At the rev-vdW-DF2 level, an ordered monolayer of the aminosilane C15H35NSi (O-H* + R-SiMe2(NMe2) → O-SiMe2R* + HNMe2, R = undecyl) on 4H-SiC(0001), with one OH on each top Si atom (2.44 molecules per nm², 1 per cell) (remark: not checked against measurements; on the hexagonally stacked one of this polytype's two terraces) shows a reaction energy per molecule (from the uncoated surface and the gas, negative if favourable) of -0.82 eV and a reaction energy per area (from the uncoated surface and the gas, negative if favourable) of -2.0 eV/nm². According to rev-vdW-DF2, an ordered monolayer of the phosphonic acid C10H6F17O3P (R-PO(OH)2 → RPO3H* + ½ H2, R = 1H,1H,2H,2H-perfluorodecyl) on bare Cu(110) (3.72 molecules per nm², 2 per cell) (remark: not checked against measurements; a thicker slab binds a little more weakly) has a reaction energy per molecule (from the uncoated surface and the gas, negative if favourable) of -2.59 eV and a reaction energy per area (from the uncoated surface and the gas, negative if favourable) of -9.6 eV/nm². According to r2SCAN+rVV10 on rev-vdW-DF2 geometries, an ordered monolayer of the phosphonic acid C12H27O3P (R-PO(OH)2 → RPO3* + H2, R = dodecyl) on bare Ir(111) (3.93 molecules per nm², 1 per cell) (remark: not checked against measurements; a thicker slab probably binds a little more strongly) has a reaction energy per molecule (from the uncoated surface and the gas, negative if favourable) of -2.05 eV. According to BEEF-vdW on rev-vdW-DF2 geometries, an ordered monolayer of the phosphonic acid C6H2F5O3P (R-PO(OH)2 → RPO3H* + ½ H2, R = pentafluorophenyl) on clean silver (111) surface (2.78 molecules per nm², 1 per cell) (remark: not checked against measurements) has a reaction energy per molecule (from the uncoated surface and the gas, negative if favourable) of -1.08 eV and a work function of the uncoated surface of 4.65 eV. At the rev-vdW-DF2 level, an ordered monolayer of the carboxylic acid C8H8O2 (R-COOH → RCOO* + ½ H2, R = benzyl) on bare RuAl(110) (3.99 molecules per nm², 2 per cell) (remark: not checked against measurements; r2SCAN+rVV10's magnetism here may be an artefact) shows a reaction energy per molecule (from the uncoated surface and the gas, negative if favourable) of -1.81 eV, a reaction energy per area (from the uncoated surface and the gas, negative if favourable) of -7.2 eV/nm² and a work function of the uncoated surface of 4.95 eV. According to r2SCAN+rVV10 on rev-vdW-DF2 geometries, an ordered monolayer of C6H6O (R-OH → RO* + ½ H2, R = phenyl) on clean platinum (111) surface (4.28 molecules per nm², 2 per cell) (remark: not checked against measurements) has a reaction energy per molecule (from the uncoated surface and the gas, negative if favourable) of -0.23 eV and a work function of the uncoated surface of 5.84 eV. At the rev-vdW-DF2 level, an ordered monolayer of the alkyne C20H38 (R-C≡CH → RCC* + ½ H2, R = octadecyl) on clean (100) facet of TiN (4.48 molecules per nm², 2 per cell) (remark: not checked against measurements) shows a reaction energy per molecule (from the uncoated surface and the gas, negative if favourable) of -1.80 eV, a reaction energy per area (from the uncoated surface and the gas, negative if favourable) of -8.1 eV/nm² and a work function of the uncoated surface of 3.19 eV. According to rev-vdW-DF2, an ordered monolayer of the carboxylic acid C12H22O2 (R-COOH → RCOO* + ½ H2, R = undec-10-enyl) on clean rhodium (111) surface (4.6 molecules per nm², 2 per cell) (remark: not checked against measurements) has a reaction energy per molecule (from the uncoated surface and the gas, negative if favourable) of -1.68 eV, a reaction energy per area (from the uncoated surface and the gas, negative if favourable) of -7.7 eV/nm² and a work function of the uncoated surface of 5.46 eV. According to rev-vdW-DF2, an ordered monolayer of the phosphonic acid C7H9O3P (R-PO(OH)2 → RPO3H* + H*, R = benzyl, H* on a surface anion) on pristine (0001) face of the α polymorph of Al2O3 (3.41 molecules per nm², 2 per cell) (remark: not checked against measurements; protons moved, so the layer isn't quite the equation's product; includes a rearrangement of the surface) has a reaction energy per molecule (from the uncoated surface and the gas, negative if favourable) of -4.01 eV and a reaction energy per area (from the uncoated surface and the gas, negative if favourable) of -13.7 eV/nm². At the r2SCAN+rVV10 on rev-vdW-DF2 geometries level, an ordered monolayer of the amine C18H39N (R-NH2 → RNH2*, R = octadecyl) on clean tantalum (110) surface (4.35 molecules per nm², 1 per cell) (remark: not checked against measurements) shows a reaction energy per molecule (from the uncoated surface and the gas, negative if favourable) of -2.40 eV and a work function of the uncoated surface of 5.01 eV. According to optB88-vdW on rev-vdW-DF2 geometries, an ordered monolayer of the carboxylic acid C11H5F17O2 (R-COOH → RCOO* + H*, R = 1H,1H,2H,2H-perfluorodecyl, H* on a surface anion) on bare tetragonal SrTiO3(001), SrO-ended (2.2 molecules per nm², 2 per cell) (remark: not checked against measurements) has a reaction energy per molecule (from the uncoated surface and the gas, negative if favourable) of -3.54 eV. At the r2SCAN+rVV10 on rev-vdW-DF2 geometries level, an ordered monolayer of the carboxylic acid C11H5F17O2 (R-COOH → RCOO* + H*, R = 1H,1H,2H,2H-perfluorodecyl, H* on a surface anion) on bare β-Ga2O3(010) (1.46 molecules per nm², 1 per cell) (remark: not checked against measurements; the uncoated surface has a lower, rebuilt form) shows a reaction energy per molecule (from the uncoated surface and the gas, negative if favourable) of -4.40 eV.